First-principles data

- gaseous SiOCl(OH)⁻, doublet, anion of: chloro(hydroxo)oxosilicon: ωB97X-D3(BJ) minimum Si–O distance between central atom and ligand 1.553 angstrom, largest Si–O separation between centre and ligand 1.695 angstrom, silicon–chlorine distance 2.181 angstrom, minimum bond angle θ(Cl–Si–O) 101 degrees, ∠(Cl–Si–O)_max 116 degrees, O–Si–O interatomic angle 115 degrees
- gaseous Si(OH)(OtBu), name: (tert-butoxo)(hydroxo)silicon: ωB97X-D3(BJ) minimum Si–O distance between central atom and ligand 1.626 angstrom, largest Si–O separation between centre and ligand 1.671 angstrom, O–Si–O interatomic angle 103 degrees
- gaseous Si(OMe)3(OPh): PBE0-D3(BJ) shortest Si-O distance, centre to ligand 1.621 angstrom, longest Si-O bond length, centre to ligand 1.636 angstrom, IAO partial charge of the central Si atom 1.83 e, Q_Bader of the central Si 3.28 e
- silica (P3121), α-quartz structure, uniaxial tension along [2-1-13], all other stress components relaxed: r2SCAN (remark: the indices depend on the axes' setting, which may be turned 180° about c from the usual one) shortest Si–O bond length at peak stress among bonds present in the unstrained crystal 1.6 angstrom, largest separation of initially neighbouring silicon and oxygen atoms at the highest stress reached 1.84 angstrom
- gaseous Si(OH)2(OEt)2, name: diethoxydihydroxysilane: ωB97X-D3(BJ) minimum Si–O distance between central atom and ligand 1.627 angstrom, largest Si–O separation between centre and ligand 1.639 angstrom, smallest angle subtended at silicon by two bonded oxygen atoms 106 degrees, θ_max(O–Si–O) 116 degrees
- gaseous SiOF(OH)⁺, doublet, cation of: fluoro(hydroxo)oxosilicon: ωB97X-D3(BJ) minimum Si–O distance between central atom and ligand 1.545 angstrom, largest Si–O separation between centre and ligand 1.619 angstrom, silicon–fluorine distance 1.534 angstrom, minimum bond angle θ(F–Si–O) 116 degrees, ∠(F–Si–O)_max 126 degrees, O–Si–O interatomic angle 118 degrees
- gaseous Si(OH)(OtBu)3⁺, doublet, cation of: tris(tert-butoxy)(hydroxy)silane: ωB97X-D3(BJ) minimum Si–O distance between central atom and ligand 1.599 angstrom, largest Si–O separation between centre and ligand 1.762 angstrom, smallest angle subtended at silicon by two bonded oxygen atoms 101 degrees, θ_max(O–Si–O) 117 degrees
- gaseous Si(OH)2(OEt)2⁺, doublet, cation of: diethoxydihydroxysilane: ωB97X-D3(BJ) minimum Si–O distance between central atom and ligand 1.588 angstrom, largest Si–O separation between centre and ligand 1.776 angstrom, smallest angle subtended at silicon by two bonded oxygen atoms 99 degrees, θ_max(O–Si–O) 119 degrees
- gaseous Si(OH)3(OEt), name: ethoxytrihydroxysilane: ωB97X-D3(BJ) minimum Si–O distance between central atom and ligand 1.626 angstrom, largest Si–O separation between centre and ligand 1.637 angstrom, smallest angle subtended at silicon by two bonded oxygen atoms 106 degrees, θ_max(O–Si–O) 116 degrees
- gaseous Si(OH)2(OEt)⁻, singlet, anion of: ethoxodihydroxosilicon: ωB97X-D3(BJ) minimum Si–O distance between central atom and ligand 1.733 angstrom, largest Si–O separation between centre and ligand 1.768 angstrom, smallest angle subtended at silicon by two bonded oxygen atoms 92 degrees, θ_max(O–Si–O) 101 degrees
- gaseous SiO(OH)⁺, singlet, cation of: hydroxooxosilicon: ωB97X-D3(BJ) minimum Si–O distance between central atom and ligand 1.488 angstrom, largest Si–O separation between centre and ligand 1.533 angstrom, O–Si–O interatomic angle 176 degrees
- gaseous Si(OH)(OEt)2⁺, singlet, cation of: diethoxo(hydroxo)silicon: ωB97X-D3(BJ) minimum Si–O distance between central atom and ligand 1.559 angstrom, largest Si–O separation between centre and ligand 1.579 angstrom, smallest angle subtended at silicon by two bonded oxygen atoms 119 degrees, θ_max(O–Si–O) 122 degrees
- gaseous Si(OH)(OMe)2, name: hydroxodimethoxosilicon: ωB97X-D3(BJ) minimum Si–O distance between central atom and ligand 1.639 angstrom, largest Si–O separation between centre and ligand 1.649 angstrom, smallest angle subtended at silicon by two bonded oxygen atoms 108 degrees, θ_max(O–Si–O) 109 degrees